Simulation summary

crystal  symmetry  case  functional  remark  result
cubic Mo (molybdenum)  Im-3m  freestanding NW (wire axis ∥ [100], D = 0.62 nm), 6-atom repeat unit, axial transport at 300 K  RPBE on rescaled r2SCAN geometries  not checked against measurements; very sensitive to the Fermi level  ballistic conductance 3.45 G₀; ballistic Landauer conductance per cross-sectional area G/A 0.886 ×10¹⁵ S/m²; ratio of ballistic conductance per cross-sectional area to that of the bulk 0.710; σ/σ_bulk (same constant τ) 0.409
the gas-phase dissociation Ni(CO)2(OH2)⁺ → Ni(CO)(OH2) + CO⁺  -  -  ωB97M-V//ωB97X-D3(BJ)  not checked against measurements; unsure, as CCSD(T) disagrees; the double hybrid and the other functionals disagree  ΔE_diss(0 K) 8.81 eV
single H-for-Ir substitution 4.4 Å under the mixed Al–Ir termination of IrAl(110)  -  H sits at the side of the vacancy, whose formation is included  RPBE on rescaled rev-vdW-DF2 geometries  the same calculation in rev-vdW-DF2 missed its lab check on pure metals  substitution energy (H taken from gaseous ½ H2, Ir returned to solid Ir) 1.93 eV
SiH* dissociation to H* and Si* on the W(110) surface  -  -  optB88-vdW//rev-vdW-DF2  not checked against measurements  ΔE_rxn (species adsorbed separately) -0.30 eV
HfI4 adsorbed on TiN(111), with a full layer of O in the places of the next N  -  coverage 1.08 per nm², reacted: split into HfI3 (on O and Ti) and I (on Ti), 1 Hf-I bond opened  rev-vdW-DF2  not checked against measurements; an idealized termination; other products may be lower  energy of reactive adsorption from the gas phase, negative for exothermic adsorption -1.51 eV
fluorine-on-oxygen substitutional defect in amorphous indium-gallium-zinc oxide (In:Ga:Zn molar ratio of 2:1:1)  -  O site, d(O–Ga) = 1.86, 1.90 Å and d(O–In) = 2.05 Å in the pristine structure, E_F = E_CBM, chemical potentials from ½F2 and ½O2  HSE06 (relaxed in HSE06)  a learned potential made the glass; not checked against measurements; one site in one model; includes a lasting rearrangement of the glass  defect formation energy, q = -1 -0.52 eV
polar orthorhombic (Pca21) Hf0.5Zr0.5O2 with Y on 6.25% of the cation sites and compensating vacancies on 1.56% of the O sites  -  (111) layer under equibiaxial strain of 0%, one Hf15Zr15Y2O63 special quasi-random cell, domain-wall-free switching through Pbcm with oxygen displaced across the cation layers  r2SCAN+rVV10  -  volume per cation site at the transition state 33.34 Å^3; theoretical bandgap (at the transition state) 3.89 eV
amorphous SiO2 with one OH group to six Si (modelled as Si36O75H6)  -  one CH4 molecule, at one cell's bottleneck, in a ring of 12 Si and 12 O atoms, centred 2.35 Å from the nearest atom of the undisturbed glass, closest contact H to O 2.11 Å  r2SCAN+rVV10  not checked against measurements; the glass is a bond-switching model  permeation energy barrier ΔE_perm (top of the easiest pathway through the glass, with the free gas as zero) 0.62 eV; bottleneck energy of the easiest diffusion path through the glass, relative to the most stable site 1.00 eV; ΔZPE (permeation barrier) 0.10 eV
4H-SiC(000-1) surface covered with H atoms  -  reaction Al(CH3)3(g) + H* → Al(CH3)2* + CH4(g) (exchange with a surface group; the two bonds swap partners) at a surface C atom, simulation box cross-sectional area: 0.98 nm2  HSE06-D3(BJ)//r2SCAN+rVV10  not checked against measurements  energy of adsorption of the unreacted species (exothermic taken as negative) -0.59 eV; ΔE_rxn (separated reactants → separated products) -0.85 eV; reaction energy from isolated reactants to adsorbed products (before desorption) -1.04 eV; energy change on desorption of the product molecule (adsorbed → gas) 0.19 eV
amorphous Al2O3 with 7.2 OH per nm²  -  reaction O-H* + Mo(NMe2)4 → O-Mo(NMe2)3* + HNMe2 (Mo(NMe2)4 = tetrakis(dimethylamido)molybdenum) at a full inhibitor layer of bis(dimethylamino)dimethylsilane (bound by SiMe2(NMe2)2 + H* → SiC4H12N* + C2H7N; 1.8 per nm²), 1.11 nm² cell  optB88-vdW//r2SCAN+rVV10  not checked against measurements; from a constrained structure, not a true saddle; one patch of a glass that a learned potential made; the slab has a lower form  apparent barrier (transition state vs. separated reactants) 0.38 eV; energy barrier with respect to the adsorbed state 1.22 eV; inhibitor-induced shift in transition-state energy (inhibited minus uninhibited surface, each at its best site) 1.61 eV
hexagonal Ru (ruthenium metal)  P63/mmc  C_i migration, parallel to [001], where diffusion is fastest, CH4 and H2 partial pressures of 1 bar each, dilute-solution approximation, ignoring compound formation  r2SCAN+rVV10 + harmonic transition-state theory on rescaled r2SCAN geometries and vibrations  the same calculation in r2SCAN missed its lab check on diffusivities  log10 permeability in atoms/(m·s) at 100 °C -26.2; log10 permeability in atoms/(m·s) at 400 °C -2.1; log10 permeability in atoms/(m·s) at 800 °C 9.3
InGaZnO4 in the amorphous state  -  O atom (bonded to 1 In, 1 Ga and 2 Zn; 3.86 Å from the defect) at interstitial H (charge +1; as a hydroxyl; nearest metals Zn at 2.2 Å, In at 2.6 Å, Ga at 2.7 Å, In at 2.8 Å and Ga at 2.9 Å)  r2SCAN  not checked against measurements; a learned potential made the glass; without the cell's charged background, about 0.2 eV higher per unit of positive charge; with the core hole its sign may differ  initial-state ΔBE(O 1s) vs. the O mean in the defect-free film 0.38 eV; initial-state contribution to the O 1s binding energy shift, referenced to the same atom with no defect present -0.12 eV
substitutional Cl on the O site in amorphous In-Zn-O (In:Zn = 1:5)  -  O site whose first shell was Zn at 1.94, 1.94, 2.03 and 2.14 Å, electron chemical potential at the CBM, atomic chemical potentials set by ½Cl2 and ½O2  r2SCAN  a learned potential made the glass; not checked against measurements; one site in one model; in a larger cell the conduction band may take its electrons; includes a lasting rearrangement of the glass  defect formation energy, q = -1 3.58 eV
isolated Hf atom on defective free-standing ML 1H-NbS2 (one V_S, upper S sublayer)  -  -  r2SCAN+rVV10 on rev-vdW-DF2 geometries  this method missed its lab check; noisy, as this method makes the sheet falsely magnetic; a site away from the opening is lower  E_sheet + E_free atom − E_sheet+atom at the most stable site 7.22 eV; relative energy of the deepest site (zero: adatom on pristine sheet) 0.31 eV
monoclinic hafnia  -  Pb on the Hf site, μ_tot(q = 0) = 0 μB, μ_tot(q = -1) = 1 μB  HISS  one charge is never the lowest (negative U); from an extrapolated curve; such barriers missed their lab check, and real ones can be far lower  height of the crossing point above the initial-state minimum in the configuration coordinate diagram, electron capture at q = 0 0.32 eV
Heusler Rh2CuSn  -  relaxed using the r2SCAN functional  HSE06  -  mean Fermi velocity v_F 8.93 ×10⁵ m/s